* amorphous InGaZnO4, O atom (bonded to 1 In, 1 Ga and 1 Zn; 3.02 Å from the defect) at an O vacancy (charge 0; the missing O was bonded to 1 In and 3 Zn; nearest metals Zn at 1.7 Å, Zn at 1.9 Å, In at 2.0 Å, Zn at 2.5 Å and Ga at 3.5 Å): DFT (r2SCAN) (remark: not checked against measurements; a learned potential made the glass; it may ionize in a larger cell; with the core hole its sign may differ) initial-state O 1s core-level binding energy shift relative to the O average in the defect-free film -0.67 eV, initial-state O 1s core-level shift (CLS) from the same atom's binding energy in the pristine structure 0.02 eV